Computed values

Sn2Ge3Si3 [Cm]; vdW-DF2; volume: 28 Å³/atom
NaLaHf2O6 [Fm-3m]; DFT (PBE); lattice constant a: 8.216 Å; density: 7.363 g/cm³; mean distance to the nearest neighbour: 2.224 Å
trigonal Ag2F6V [No. 164]; PBE+D3(BJ) (remark: doubtful: the gap is so narrow that the bands may be crossed or inverted); theoretical band gap: 0.1 eV
15R-SZn [No. 160]; DFT (PBE); theoretical smallest direct gap: 2.039 eV; vs measured: SZn (sphalerite, F-43m): band gap 3.7 eV (0 K)
orthorhombic MgO5SiSn [No. 38], +0.8% uniaxial strain parallel to [001]; r2SCAN meta-GGA; volume: 11 Å³/atom
rhombohedral ordered GaAs0.8Sb0.2 [No. 160], -2% isotropic strain within the (10-10) plane; vdW-DF-C09; volume: 24 Å³/atom
antifluorite GeMg2 [No. 225], with the lattice vectors of Mg2Si; DFT-LDA; bulk modulus: 59 GPa; vs measured: unstrained GeMg2 (Fm-3m): bulk modulus 54.6 GPa (Voigt average from measured stiffnesses)
SrCaPBr [P4/mmm]; DFT (PBEsol); volume: 28 Å³/atom
cubic C6Cr22Mo [No. 225]; DFT (PBE); formation energy: -0.1 eV/atom
hexagonal GeNi3Pt3Si2 [No. 174]; DFT (PBE); formation energy: -0.6 eV/atom
rhombohedral Al3O6Sc [No. 146]; SevenNet-l3i5 (machine-learned potential); elastic constant C44: 107.6 GPa; Poisson's ratio (Hill average): 0.273; longitudinal speed of sound in a polycrystal: 9.584 km/s; transverse speed of sound in a polycrystal: 5.352 km/s; elastic Debye temperature: 838.7 K
tetragonal Co6MoTa [No. 123], at 7.5 GPa; DFT (PBEsol); density of states within about 0.2 eV of the Fermi level: 0.901 states/eV per atom
fluorite-type NiSi2, +2% isotropic strain within the (001) plane; GFN1-xTB (tight binding); energy relative to the unstrained cell: 0.282 meV/atom; mean in-plane stress, positive in tension: 0.339 GPa
InSnO3Br [Pmmm], +1.6% biaxial strain in the (001) plane; DFT (PBEsol); lattice constant a: 3.654 Å; lattice constant b: 4.065 Å; lattice constant c: 6.565 Å; density: 6.154 g/cm³; mean distance to the nearest neighbour: 2.133 Å; shortest distance from In to its first shell of neighbours: 2.000 Å
rhombohedral Co4Rh [No. 166], +1% uniaxial strain parallel to [0001]; DFT (PBEsol); lattice constant a: 2.525 Å; lattice constant c: 30.66 Å; density: 9.963 g/cm³; mean distance to the nearest neighbour: 2.457 Å; shortest distance from Co to its first shell of neighbours: 2.440 Å; longest distance from Co to its first shell of neighbours: 2.601 Å
Cd10SSe9 [Cm], +3% shear strain between [010] and [100]; optB88-vdW; hole mass (harmonic mean over directions): 0.163 m_e
SnPtS2Se2 [P3m1]; PBE+D3(BJ); theoretical smallest direct gap: 1.096 eV
SnSi3O8 [C2]; DFT (PBE); mean electron effective mass: 0.77 m_e
orthorhombic Co8CuNbTi2 [No. 25], under biaxial strain of +2% in the (001) plane, other dimensions fixed; MS2; density of states within about 0.4 eV of the Fermi level: 1.313 states/eV per atom
hexagonal Fe2Pb [No. 194]; DFT (PBEsol); net magnetic moment: 1.5 μB/atom
SrMn2BiO6 [I4mm], spins alternating (101) planes; DFT-LDA; density of states within about 0.2 eV of the Fermi level: 0.379 states/eV per atom; spin polarisation near the Fermi level: 64.51 %; largest spin moment on one atom: 2.620 μB; energy relative to the ferromagnetic start: 117.8 meV per Mn atom
Lu2CoAl8 [P4/mmm], at 12 GPa; PET-OMat-S (machine-learned potential); volume: 16 Å³/atom
rhombohedral AgNi4PdSn2 [No. 160]; DFT (PBEsol); formation energy: -0.1 eV/atom
hexagonal CoFe2Pd [No. 187], with the lattice vectors of MnFe2Co; DFT (PBE); mean distance to the nearest neighbour: 2.391 Å; mean distance from the Pd site to its 12 nearest neighbours: 2.512 Å
monoclinic O10SbTa3 [No. 6], +1.6% uniaxial strain parallel to [100]; HSE06@PBE; theoretical smallest direct gap: 3.929 eV
rhombohedral GaInO6Sc2 [No. 146], -3% uniaxial strain parallel to [0001]; DFT (PBEsol); mean transverse strain: 0.787 %
wurtzite AlSb [No. 186]; DFT (PBEsol); theoretical band gap: 1.0 eV; vs measured: AlSb (cubic, F-43m): band gap 1.62 eV (298 K)
monoclinic NaNiTe2 [No. 15]; DFT (PBEsol); density: 5.585 g/cm³; mean distance to the nearest neighbour: 2.660 Å; lattice constant a: 8.714 Å; lattice constant b: 9.603 Å; lattice constant c: 5.180 Å; β of the conventional cell: 112.4 °
trigonal Al8As2P3Sb3 [No. 156]; DFT (PBE); formation energy: -0.3 eV/atom
tetragonal B2Ga2InP5 [No. 119], +1% isotropic strain within the (001) plane; revTPSS; theoretical band gap: 0.5 eV
monoclinic CoF10Sr2Zn2 [No. 12]; r2SCAN meta-GGA; largest spin moment on one atom: 2.760 μB
tetragonal AlAsLaZn2 [No. 129]; PET-OMat-S (machine-learned potential); elastic constant C44: 27.50 GPa; Poisson's ratio (Hill average): 0.350; longitudinal speed of sound in a polycrystal: 4.044 km/s; transverse speed of sound in a polycrystal: 1.942 km/s; elastic Debye temperature: 236.6 K